Simulation summary

PBE0-D3(BJ)//ωB97X-D3(BJ) run on gas-phase EI fragmentation pathway IrH(PF3) + e⁻ → [IrH]⁺ + PF3 + 2e⁻ (remark: not checked against measurements; includes a large, rough spin-orbit shift) finished: thermochemical threshold Eth(0 K) = 11.11 eV
r²SCAN on r²SCAN+rVV10 geometries run on hydroxylated α-Al2O3(0001), with 15.3 bridging OH per nm², N atom (bonded to 2 C and Zr) of intact adsorbed Zr(NMe2)4, coverage 0.73 per nm² finished: net Bader charge of the nitrogen atom in the ground state = -1.29 e, Bader charge on N in the core-hole state, including the charge of the hole = -1.21 e, extra electrons in the adsorbate's Bader volumes with the core hole relative to the ground state (overestimate of charge transfer) = 0.12
r²SCAN + transition-state theory run on an O vacancy in amorphous In-Ga-Zn oxide (In:Ga:Zn = 5:1:6), 162-atom sample no. 6 (remark: a learned potential made the glass; not checked against measurements) finished: log10 of the defect diffusivity in cm²/s, charge +2, 100 °C = -13.4, log10 of the defect diffusivity in cm²/s, charge +2, 200 °C = -10.9, log10 of the defect diffusivity in cm²/s, charge +2, 300 °C = -9.3, log10 of the defect diffusivity in cm²/s, charge +2, 400 °C = -8.3
ωB97M-V//ωB97X-D3(BJ) run on gaseous Nb(NtBu)(NEt2)2⁻, singlet, anion of: (tert-butylimido)bis(diethylamido)niobium finished: singlet–triplet splitting ΔEST (triplet minus singlet, no ZPE) = 0.27 eV
r²SCAN+rVV10 run on single Ta atom on unsupported 1H-phase WSe2 monolayer with one W atom removed (remark: not checked against measurements; the atom falls into the opening, which then holds it; leaving the opening costs more) finished: activation energy for passing through the sheet from above, starting from the landing site = 0.00 eV, crossing barrier from the lower face to the upper face, with the landed adatom as initial state = 0.00 eV
scalar-relativistic r²SCAN run on an isolated pair of neutral B and Ar atoms, lowest electronic state found, spin-unrestricted finished: ⟨S²⟩ at 0.07 Å = 8.75, ⟨S²⟩ at 0.1 Å = 3.76, ⟨S²⟩ at 0.125 Å = 3.75, ⟨S²⟩ at 0.15 Å = 3.75, ⟨S²⟩ at 0.2 Å = 3.75, ⟨S²⟩ at 0.25 Å = 3.75
r²SCAN+rVV10 run on alpha-cristobalite SiO2 (101) surface, single silanol coverage 4.9 /nm², reaction O-SiMe2(NMe2)* + NH2 → O-SiMe2(NMeCH2)* + NH3 (hydrogen abstraction by a radical; following O-H* + SiMe2(NMe2)2 → O-SiMe2(NMe2)* + HNMe2; the grafted Si is bonded to one O of the surface), 1.63 nm² cell finished: d(N–H) at the TS (bond formed) = 1.44 angstrom, R(C-H) in the transition-state geometry, bond broken = 1.23 angstrom, minimum possible magnitude of the imaginary frequency at the saddle point = 733 cm^-1
r²SCAN ΔSCF on r²SCAN+rVV10 geometries run on bare Cu(111), F atom (bonded to C; one of 6 alike) of intact adsorbed hexafluoroacetylacetone (enol), coverage 1.14 per nm² (remark: its lab check passed, but had no case like this) finished: BE(F 1s) relative to the Fermi edge with single-line experimental calibration = 687.34 eV
DFT (r2SCAN) run on gallium monoarsenide (space group F-43m), manganese on the gallium sublattice at the As-core 90° Shockley partial dislocation, Burgers vector 1/6⟨112⟩, line along ⟨110⟩, glide plane (111), core structure: glide set, with the double-period reconstruction, one defect per 16.0 Å of line finished: dNN(Mn) at the dislocation core, q = -1 = 2.5 angstrom, Löwdin charge on Mn at the dislocation core in charge state -1 = 1.07 e, local magnetic moment of Mn at the dislocation core, charge state -1 (Hirshfeld partitioning) = 4.37 μ_B, lowest-energy site to core center distance (q = -1) = 0.7 angstrom, excess Voronoi volume of its most stable site in the clean dislocation core, for charge state -1 = 3.0 %
DFT (r2SCAN) run on low-density amorphous InGaZnO4 (4.75 g/cm³), In atom (with a share of the trapped electrons; neighbours O at 2.11, 2.16, 2.37 and 2.44 Å; nearest metal Zn at 2.63 Å; 4.04 Å from the defect) at an O vacancy holding one H (charge -1; as H on metal; the missing O was bonded to 1 In and 3 Zn; nearest metals Zn at 1.7 Å, In at 2.0 Å, Zn at 2.3 Å, Zn at 3.1 Å and Zn at 3.2 Å) (remark: a learned potential made the glass; it may ionize in a larger cell; metals trap two of the electrons, and in HSE06 such forms are almost never as stable as charge +1) finished: sphere-projected s population difference for the same atom (defective minus defect-free) = 0.21
B2GP-PLYP-D3(BJ)//ωB97X-D3(BJ) run on gas-phase DI channel e⁻ + MoOFCl → 2e⁻ + MoOCl⁺ + F (remark: not checked against measurements) finished: thermochemical threshold Eth(0 K) = 13.84 eV
DFT-PBEsol run on MnP-type nickel monosilicide, Co_Ni-Vac_Ni complex, in the lowest form on its migration path (remark: a rival form or path lies close; not checked against measurements) finished: algebraically smallest eigenvalue of Pij, the elastic dipole tensor (positive if the crystal expands) = -8.3 eV, median of the three elastic dipole tensor eigenvalues (positive when the crystal tends to expand) = -6.3 eV, maximum eigenvalue of the elastic dipole tensor Pij (positive = expansive) = -4.8 eV